Calculated properties

Compound; Symmetry; Theory; Shear modulus [GPa]; Young modulus [GPa]; Transverse contraction ratio; ρ [g/cm³]; Modulus of hydrostatic compression [GPa]; A^U; measured
MnAu6Al; I4/mmm; r²SCAN; 20.1; 57.6; 0.43; 15.6; 142; 22; -
Hf3Ni2Au3; P-62m; r²SCAN; 62.7; 167; 0.33; 15.2; 165; 0.19; -
La2RuCu; Amm2; r²SCAN; 12.2; 34.2; 0.40; 7.72; 54.6; 2.4; -
Sc4Se3S; Cmmm; r²SCAN; 46.8; 120; 0.28; 4.72; 91.1; 1.4; -
Sr4Cu3Ga; Pmm2; r²SCAN; 11.9; 31.4; 0.32; 4.37; 28.0; 1.5; -
CaLaNi2Pt6B2; Cmmm; r²SCAN; 75.1; 197; 0.31; 13.3; 171; 0.17; -
C4H8N2O2S; P-1; r²SCAN+rVV10; 4.6; 12.6; 0.35; 1.59; 13.5; 5.3; -
La17Al4Si9N33; F-43m; r²SCAN; 66.6; 173; 0.30; 5.79; 146; 0.00; -
rubidium hexafluorobismuthate; R-3; r²SCAN; 9.9; 25.0; 0.26; 5.07; 17.1; 1.3; -
Sr2Pd3Ag; R-3m; r²SCAN; 31.7; 84.0; 0.33; 7.95; 80.7; 0.37; -
Na4(SeO4)2·3H2O; Fdd2; r²SCAN; 18.7; 47.4; 0.27; 2.81; 33.3; 0.31; -
pyrargyrite (silver thioantimonite); R3c; r²SCAN; 6.9; 19.3; 0.39; 5.63; 29.4; 2.0; density 5.8 g/cm³ (pyrargyrite, specific gravity, rounded)
RhSnS3; P2_1/m; r²SCAN+rVV10; 25.5; 65.3; 0.28; 5.34; 41.8; 2.7; -
Sc2Mn4Al3C3; C2/c; r²SCAN; 112; 253; 0.13; 4.72; 115; 0.02; -
Y5Sb3S; P6_3/mcm; r²SCAN+rVV10; 49.8; 124; 0.24; 6.18; 77.9; 0.12; -
La2Mg2Al15; R-3m; r²SCAN; 34.7; 90.4; 0.30; 3.38; 75.8; 0.22; -